DFT results

| formula | case | method | remark | effective correlation energy U_eff at charge state -1 [eV] |
|---|---|---|---|---|
| interstitial O near the interface of SiO2 on the polar faces of 4H-SiC | 0.6 Å into the amorphous SiO2 from interface 2, the C face, (000-1), of 4H-SiC against SiO2, bonded to 2 Si at charge 0, bonded to 2 Si at charge -2 | HISS | one site in one model; includes a wider rearrangement of the stack; its rebonding leaves an atom further out short of a bond; the defect moves or rebonds away from this site; not converged with the cell's size; the same calculation in HSE06 missed its lab check | -0.41 |